Task: estimate the r2SCAN result for CaAgBiS3 (space group P21/m).
Answer: field gradient Vzz (Bi) -14.7 ×10²¹ V/m², field gradient's asymmetry (Bi) 0.25, quadrupole coupling size (Bi) 150 MHz and highest NQR line (Bi) 24.9 MHz